First-principles data

gas-phase reaction Ru(C2H5)Cp(CO) + SiH(OSiH3)3 → RuH(Si(OSiH3)3)(C2H5)Cp(CO), second reactant: a molecular model of a hydride; surface modeled: silica | ωB97X-D3(BJ) | S(TS) − S(separated reactants) at 298 K and 1 bar on the singlet spin surface -172.1 J/(mol K) | zero-point energy correction to the activation enthalpy from separated reactants (singlet pathway) 1.7 kJ/mol
gaseous SnF(NH2)2⁺, singlet, cation of: diamidofluorotin | ωB97X-D3(BJ) | energy of zero-point vibrations 1.444 eV | lowest normal-mode frequency (harmonic) 126 cm^-1 | harmonic wavenumber of the highest-frequency mode 3690 cm^-1
amorphous indium gallium oxide with an atomic In:Ga ratio of 3:1, Ga atom (bonded to 5 O; to 4 O without the defect; 1.94 Å from the defect) at an O vacancy (charge +2; the missing O was bonded to 3 In and 1 Ga; nearest metals Ga at 1.9 Å, In at 2.3 Å, In at 2.5 Å, In at 2.5 Å and In at 3.4 Å) | HSE06 on r²SCAN geometries (remark: such values missed their lab check; a learned potential made the glass; includes a lasting rearrangement of the glass) | nuclear quadrupole coupling constant C_Q of ⁷¹Ga 22.6 MHz
β-Si3N4(0001), surface coverage 6.0 NH2 nm⁻² and 6.0 NH nm⁻², reaction N-SiH2Cl* + NH3 → N-SiH2(NH2)* + HCl (co-reactant's ligand exchange; following N-H* + SiH2Cl2 → N-SiH2Cl* + HCl; the grafted Si is bonded to one NH of the surface), 1.50 nm² surface cell | ωB97M-V//r²SCAN+rVV10 (remark: not checked against measurements) | binding energy before reaction (negative if bound) -0.30 eV | ΔE_rxn from the separated reactants to the separated products 0.58 eV | reaction energy excluding product desorption (separated reactants to adsorbed products) 0.07 eV | E_des (product) 0.51 eV
gaseous OsCl, name: osmium monochloride | B2GP-PLYP-D3(BJ)//ωB97X-D3(BJ) | ΔE(quartet → sextet) excluding zero-point energy 0.27 eV
amorphous In-Ga-Zn oxide (In:Ga:Zn = 3:2:1), O atom (neighbours Ga at 1.83 Å (which has 4 O), Ga at 1.85 Å (4 O), Ga at 1.95 Å (5 O); 2.42 Å from the defect) at an O vacancy holding one H (charge +1; as H on metal; the missing O was bonded to 2 In and 2 Ga; nearest metals In at 2.0 Å, Ga at 2.3 Å, In at 2.3 Å, Ga at 2.4 Å and In at 2.9 Å) | LAK ΔSCF on r²SCAN geometries (remark: not checked against measurements; a learned potential made the glass; without the cell's charged background, about 0.2 eV higher per unit of positive charge) | O 1s core-level shift (CLS) from the mean O binding energy in the pristine film 1.18 eV
SiO2/Si(001) under 1.5% biaxial compressive strain, Si atom (bonded to 1 O at 1.65 Å and 3 Si at 2.35 to 2.54 Å; 1.4 Å from the defect's centre; 0.9 Å into the Si from the interface) at an O vacancy (charge 0; 0.4 Å into the Si from the interface) in a stack | HSE06 ΔSCF (remark: atoms' shifts narrowly missed their lab check; one small model of the interface; the frozen core made Si's shifts 12% too large in test molecules) | Si 2p core-level shift relative to the mean binding energy inside defect-free Si 1.16 eV
gaseous HfCl2(NEtMe)⁺, singlet, rearranged, cation of: dichloro(ethylmethylamido)hafnium | ωB97X-D3(BJ) | Hirshfeld charge on Hf 0.86 e | Hirshfeld charge q(Cl) per atom -0.11 e
InGaZnO4 with an amorphous structure, Ga atom (bonded to 4 O; 3.82 Å from the defect) at an O vacancy holding one H (charge +1; as H on metal; the missing O was bonded to 3 In and 1 Ga; nearest metals In at 2.1 Å, In at 2.2 Å, Ga at 2.3 Å, In at 2.3 Å and Ga at 3.3 Å) | r2SCAN (remark: not checked against measurements; a learned potential made the glass; without the cell's charged background, about 0.2 eV higher per unit of positive charge; with the core hole its sign may differ) | Ga 1s XPS binding energy shift (initial-state approximation) referenced to the mean of all Ga sites in the defect-free film -0.09 eV | defect-induced initial-state shift in the Ga 1s binding energy of the same atom 0.00 eV
wurtzite AlN (space group P63mc, #186), Al_N, charge -1, spin 1/2, about Cs symmetry, nucleus: Al with 3 N at 1.87 to 1.91 Å and 1 Al at 2.27 Å, 2.27 Å from the atom with the most spin, mean of 2 alike | HSE06 (remark: the isotropic part lacks core polarization) | aluminum-27 A-tensor principal value closest to zero 200 MHz | ²⁷Al principal hyperfine constant A_ii (middle in magnitude) 202 MHz | aluminum-27 A-tensor principal value with the largest magnitude 268 MHz
hydroxylated monoclinic ZrO2(-111), with 4.5 bridging OH per nm², surface Zr atom (bonded to 6 O, and to N of the adsorbate; 1.5 Å below the adsorbate-free surface's top heavy atom; one of 2 alike) beside the adsorbed product of the step O-Zr(NMe2)3* + O3 → O-Zr(NMe2)2(NMeCH2-OOOH)* (earlier: Zr(NMe2)4 binds at O-H and loses NMe2 as HNMe2), coverage 0.75 per nm² | PBEsol ΔSCF on r²SCAN+rVV10 geometries (remark: its lab check passed, but had no case like this; the product may have lower forms; less sure for a transition metal in a compound) | zirconium 3d5/2 core-electron binding energy shift (ΔCEBE) from the same level in the substrate -0.08 eV
the reaction iPr-amd* + HI* → HiPr-amd* + I* on Co(0001), HiPr-amd: N,N'-diisopropylacetamidine, iPr-amd: N,N'-diisopropylacetamidinate | r²SCAN+rVV10//rev-vdW-DF2 (remark: not checked against measurements) | energy change of the surface reaction, each species adsorbed on its own -1.61 eV